DFT results

Task: estimate the r²SCAN+rVV10 result for a 3-atom Au cluster on Si(111), with one H on each top Si atom (lowest form found, including any reaction with the surface) (remark: this method missed its lab check; it reacts with the surface, and a lower structure may well be missing).
Answer: average adatom–adatom binding energy per atom of the cluster, isolated-adatom reference (positive = attractive) 1.00 eV

Q: What does HSE06+D3(BJ)//r²SCAN+rVV10 give for Pd2 supported on trimethylsilylated α-cristobalite SiO2(101) with OSiMe3 and OH surface densities of 2.4 and 2.4 nm⁻², respectively (best structure from the search, no reaction with the substrate) (remark: the same calculation in r2SCAN+rVV10 missed its lab check; may include a change of the surface itself; an atom lies within the surface; rests on an intact structure that is metastable against reacting with the surface)?
A: The average adatom–adatom binding energy per atom of the cluster, isolated-adatom reference (positive = attractive) is 0.12 eV, the dissociation energy for loss of one atom as an isolated adatom is 0.24 eV and the binding energy per atom relative to free atoms (positive = bound) is 1.55 eV.

Q: What does r²SCAN+rVV10 give for Pd4 adsorbed on single-layer 1T-SnS2 (best structure from the search, no reaction with the substrate) (remark: this method missed its lab check; rests on an intact structure that is metastable against reacting with the surface; the flat form isn't level)?
A: The average adatom–adatom binding energy per atom of the cluster, isolated-adatom reference (positive = attractive) is -0.27 eV, the dissociation energy for loss of one atom as an isolated adatom is -0.18 eV, the binding energy per atom relative to free atoms (positive = bound) is 3.32 eV and the reaction energy for dissociation into adsorbed fragments of 2 and 2 atoms is 0.18 eV.

Task: estimate the r²SCAN+rVV10 result for a 4-atom Mg cluster on monolayer 1T-PtSe2 (lowest form found, unreacted with the surface) (remark: this method missed its lab check; rests on an intact structure that is metastable against reacting with the surface; the flat form isn't level).
Answer: average adatom–adatom binding energy per atom of the cluster, isolated-adatom reference (positive = attractive) 0.22 eV, dissociation energy for loss of one atom as an isolated adatom 0.58 eV, energy per atom above the bulk-metal reference 0.61 eV, binding energy per atom relative to free atoms (positive = bound) 1.21 eV and reaction energy for dissociation into adsorbed fragments of 2 and 2 atoms 0.89 eV